DFT results

compound	case	functional	remark	harmonic normal-mode frequency [cm-1]
α-cristobalite SiO2(101) with 4.9 single silanols per nm²	band of the bend of OH bonded to Si (mixed with the bend of OH bonded to Ru and Si; the higher in wavenumber of 2 such; one mode per cell) at the reacting site after the step O-Ru(C5H5)* + H2O → O-Ru(OH)* + CpH (earlier: RuCp2 binds at O-H and loses Cp as CpH), 1.6 nm² cell	r2SCAN+rVV10	such values missed their lab check in r2SCAN+rVV10; the product may have lower forms	962